crystal; system; method; remark; result
amorphous SiO2 with 4.1 OH per nm²; "reaction O-H* + Ru(EtCp)2 → O-Ru(EtCp)* + EtCpH (Ru(EtCp)2 = bis(ethylcyclopentadienyl)ruthenium) at a full inhibitor layer of (tert-butyl)(dimethylamino)dimethylsilane (bound by SiMe2(tBu)(NMe2) + H* → SiC6H15* + C2H7N; 2.1 per nm²), less one molecule per cell,, 1.45 nm² cell, gas at 10 Pa"; transition-state theory on r²SCAN+rVV10; "not checked against measurements; a higher saddle may lie on the way; an unconfirmed saddle; one patch of a glass that a learned potential made; the slab has a lower form; with estimated vibrations"; "E_a(from adsorbed state, 250 °C) in the Arrhenius rate law 2.44 eV; log10 A (s⁻¹), reaction from the adsorbed state, 250 °C 11.1; base-10 logarithm of the unimolecular rate constant from the adsorbed state in s⁻¹ at 250 °C -12.5; log10 k_r (reverse reaction, k_r in s⁻¹) at 250 °C 8.3; log10 of the reactive uptake coefficient at 250 °C -23.1"
clean TiN(100); "reaction SiMe2(nOct)(NMe2) → C12H28NSi* + H* (by C-H scission, on the surface's metal atoms; SiMe2(nOct)(NMe2) = (dimethylamino)dimethyl(octyl)silane), 10 Pa gas pressure, 1.78 nm² cell"; transition-state theory on optB88-vdW//r²SCAN+rVV10; "r2SCAN+rVV10 missed its lab check on sticking probabilities; crowded by its periodic images; with estimated vibrations"; "E_a(from adsorbed state, 250 °C) in the Arrhenius rate law 1.66 eV; base-10 logarithm of the unimolecular rate constant from the adsorbed state in s⁻¹ at 250 °C -3.1; log10 k_r (reverse reaction, k_r in s⁻¹) at 250 °C 2.5; log10 of the reactive uptake coefficient at 250 °C -6.8"
monoclinic HfO2(001) after amination to coverages of 3.8 nm⁻² bridging NH2 and 3.8 nm⁻² bridging OH; reaction MoF6 → MoF5* + F*, supercell area of 1.06 nm²; optB88-vdW//r²SCAN+rVV10; "not checked against measurements; other bonds change too; the slab has a lower form"; energy of the adsorbed products relative to the separated reactants -1.84 eV
bare W(110) surface; "reaction Hf(NMe2)4 → Hf(NMe2)3* + NMe2* (Hf(NMe2)4 = tetrakis(dimethylamido)hafnium) at a full inhibitor layer of octylphosphonic acid (bound by OctPO3H2 → PC8H18O3* + ½ H2; 5.4 per nm²), less one molecule per cell,, supercell area of 1.48 nm²"; r²SCAN+rVV10; "not checked against measurements; a surface atom is drawn up, over an unknown barrier; from a constrained structure, not a true saddle; the inhibitors move aside, over an unknown barrier; the reference layer relaxed to a lower form"; "transition-state energy relative to the separated reactants 9.47 eV; activation energy E_a referenced to the adsorbed state 10.04 eV; change in transition-state energy on inhibition, inhibited minus uninhibited, most favourable site on each surface 13.06 eV"
bare Cu(111); "reaction CoCp(CO)2 → Co(C5H5)(CO)* + CO* (CoCp(CO)2 = dicarbonyl(cyclopentadienyl)cobalt) at a full inhibitor layer of aniline (bound by aniline → C6H6N* + ½ H2; 5.4 per nm²), less one molecule per cell,, 1.48 nm² cell"; rev-vdW-DF2//r²SCAN+rVV10; not checked against measurements; energy of the adsorbed products relative to the separated reactants 1.75 eV